1. orthorhombic Ni2BC (Amm2), superlattice period 1 + 1: PET-OMat-S (machine-learned potential) Debye temperature from elastic wave velocities 480.7 K
2. trigonal MgZnS2 (P3m1), superlattice period 2 + 2: GGA-PBEsol Debye temperature from elastic wave velocities 335.6 K
3. orthorhombic Cu3FeSe2S2 (Cmm2), superlattice period 1 + 1: SevenNet-l3i5 (machine-learned potential) Debye temperature from elastic wave velocities 184.2 K
4. CaCe3Se2S2 (Cmmm), 1 + 1 superlattice: PET-OMat-S (machine-learned potential) Debye temperature from elastic wave velocities 288.1 K
5. tetragonal Hf2RuRh (P4/mmm), superlattice period 1 + 1: GGA-PBEsol Debye temperature from elastic wave velocities 286.0 K
6. orthorhombic FeReAu2Ga4 (Pmm2), superlattice period 1 + 1: PET-OMat-S (machine-learned potential) Debye temperature from elastic wave velocities 225.2 K
7. triclinic LaYFe2C4 (P1), superlattice period 1 + 1: SevenNet-0 (machine-learned potential) Debye temperature from elastic wave velocities 423.1 K
8. orthorhombic CsAg2IBrCl (Amm2), superlattice period 1 + 1: SevenNet-l3i5 (machine-learned potential) Debye temperature from elastic wave velocities 92.50 K
9. orthorhombic Au3Sn (Imm2): PET-MAD-S 1.6 (machine-learned potential) Debye temperature from elastic wave velocities 108.3 K
10. monoclinic Ni3Au (C2/m): EAM (force field) Debye temperature from elastic wave velocities 271.8 K
11. Mg2SiGeO6 (C2/m), 1 + 1 superlattice: rigid-ion Morse (force field) Debye temperature from elastic wave velocities 641.8 K
12. hexagonal HfRuSi (P-6m2): GGA-PBEsol Debye temperature from elastic wave velocities 331.7 K